DFT results

formula, case, functional, remark, E(TS) − E(adsorbed reactants) [eV], transition-state energy minus the sum of the isolated reactant energies [eV], reverse activation barrier with respect to the adsorbed final state [eV]
"trimethylsilylated amorphous SiO₂ (2.1 OSi(CH3)3 nm⁻², 2.1 OH nm⁻²)", "etch step (*O)3Si(OSi(CH3)3) + HF(g) + H2O(g) → (*O)2SiF(OSi(CH3)3) + *OH + H2O(g) (HF breaking the Si-O back bond, with H2O as the proton's relay), four-coordinate Si site, Si-O = 1.59/1.61/1.65/1.65 Å in the initial state, 1.61 Å bond dissociates, 1.45 nm² periodic cell", r²SCAN+rVV10, this method missed its lab check on barriers; one patch of a glass that a learned potential made; one site of one small amorphous model; the saddle covers only part of the step, 0.88, -0.32, 0.42